{"formula": "amorphous SiO2 surface at a coverage of 4.1 Si-CH3 groups per nm²", "case": "surface O atom (bonded to 2 Si, and to Al of the adsorbate; 1.5 Å below the adsorbate-free surface's top heavy atom) beside intact adsorbed AlMe3, adsorbate coverage of 0.69 per nm²", "xc": "HSE06 ΔSCF on r2SCAN+rVV10 geometries", "remark": "its lab check passed, but had no case like this; one small patch, and a learned potential made the glass; at best metastable, as a reacted form is lower", "O 1s XPS peak position on a binding-energy scale zeroed at the adsorbate-free surface's vacuum level and calibrated with one measured line [eV]": 537.80, "O 1s binding energy shift relative to the substrate peak [eV]": 0.52}
{"formula": "HfO2(-111) (monoclinic, hydroxylated, 2.3 terminal OH nm⁻² + 2.3 bridging OH nm⁻²)", "case": "surface O atom (bonded to Hf, and to Hf of the adsorbate; level with the adsorbate-free surface's top heavy atom) beside the adsorbed product of the step O-H* + O-HfI3* → (O)2HfI2* + HI (earlier: HfI4 binds at O-H and loses I as HI), adsorbate coverage of 0.76 per nm²", "xc": "r2SCAN ΔSCF on r2SCAN+rVV10 geometries", "remark": "its lab check passed, but had no case like this; the product may have lower forms", "O 1s XPS peak position on a binding-energy scale zeroed at the adsorbate-free surface's vacuum level and calibrated with one measured line [eV]": 534.58, "O 1s binding energy shift relative to the substrate peak [eV]": -0.62, "initial-state O 1s chemical shift referenced to the substrate signal [eV]": -0.60, "final-state (screening) contribution to the O 1s binding energy shift from the substrate line [eV]": -0.02}